DFT results

AK13 gives CdP₂Sn chalcopyrite (+5.4% shear strain between [110] and [001]) a direction-averaged hole mass m_h (harmonic mean) of 0.296 m₀. DFT (LDA) gives MgCd₃Zn₂S₆ (magnesium cadmium zinc sulfide) (space group P3m1) a direction-averaged hole mass m_h (harmonic mean) of 0.472 m₀. DFT-PBEsol gives CsRbLa₂O₄ (cesium rubidium lanthanum oxide) (space group P-6m2) (-1% uniaxial strain along [1-100]) a direction-averaged hole mass m_h (harmonic mean) of 1.520 m₀, an optical transition energy (median) of 8.287 eV, a strain energy of 0.862 meV per atom and a uniaxial stress (+ tensile, − compressive) of -1.279 GPa. r²SCAN+D4 predicts that Xe (space group P6₃/mmc) has a direction-averaged hole mass m_h (harmonic mean) of 1.712 m₀.